- SrHgSiSe4 [Ama2, no. 40]: r²SCAN shallow-donor binding energy in the hydrogenic effective-mass approximation 126.3 meV, orbit radius of a donor electron in the hydrogenic model 4.4 Å, ε_static (point-charge screening) 13.7
- OsPdSb6 [Pn-3, no. 201]: r²SCAN shear modulus G 57 GPa, Young's modulus E 143 GPa
- Sr4TiN4 [P-1, no. 2]: r²SCAN mean atomic volume 18.4 A^3/atom
- SrTi2O5 [Cmcm, no. 63]: r²SCAN electron polaron level depth (E_CBM − ε_pol) 0.75 eV, self-trapping energy of the electron polaron 0.22 eV, depth of the self-trapped electron level on Ti 0.75 eV